Calculated properties

Compound & Symmetry & Method & Mean interband ε″ (800–2500 nm) \\
\hline
Co3RuSb8 & P2/m & r²SCAN & 9.4 \\
orthorhombic VNi & Pmma & r²SCAN & 46 \\
rhombohedral PdAlTe2 & R3m & r2SCAN+rVV10 & 16 \\
orthorhombic Tb3Pt2Ga9 & Immm & r²SCAN & 31 \\
monoclinic La4GeTeS2 & P2/m & r2SCAN+rVV10 & 8.8 \\
orthorhombic Sc2HfNi4Ge2Si2 & Immm & r²SCAN & 26 \\
orthorhombic TaNiIr & Cmcm & r²SCAN & 39 \\
tetragonal ZrIr5Al4 & P4/mmm & r²SCAN & 14 \\
SrRhAs2 & Imm2 & r²SCAN & 13 \\
tetragonal WPt6Au & P4/mmm & r²SCAN & 61 \\
Y3HfSb5 & P63/mcm & r2SCAN+rVV10 & 20 \\
tetragonal TiTaGe2Sb2 & P4mm & r²SCAN & 17 \\
hexagonal IrNb3S6 & P6322 & r²SCAN & 13 \\
tetragonal ZrCuIn2 & P4/mmm & r²SCAN & 19 \\
tetragonal Hf2Al3 & P4/m & r²SCAN & 39 \\
LaNbB4 & P6/mmm & r²SCAN & 33 \\
CoPt3 & Pmm2 & r²SCAN & 61 \\
orthorhombic Ca3Ru2Ga9 & Immm & r²SCAN & 35 \\
tetragonal UAsTe & P4/nmm & r2SCAN+rVV10 & 19 \\
orthorhombic Ni3Cu & Cmmm & r²SCAN & 33 \\
Sc5Pd9Si7 & P-6 & r²SCAN & 33 \\
monoclinic BaPdAuBi2 & P21/m & r2SCAN+rVV10 & 28 \\
tetragonal Mg2Rh2P & P4/mbm & r²SCAN & 20 \\
BaIrSn & C2/m & r²SCAN & 23 \\
tetragonal Sr2CuZn4Si3 & P-4m2 & r²SCAN & 18 \\
hexagonal Zr4SnGeC2 & P-6m2 & r²SCAN & 26 \\
tetragonal Ba2MgAg3As4 & P-4m2 & r²SCAN & 5.4 \\
orthorhombic Ba2NiSn3 & Fmmm & r²SCAN & 20 \\
orthorhombic ZrTa2N4 & Cmcm & r²SCAN & 17 \\
orthorhombic Co2RhAl8 & Immm & r²SCAN & 32 \\
orthorhombic WRh2Cu & Pmmn & r²SCAN & 46 \\
TaNbSi4 & C2/m & r²SCAN & 16 \\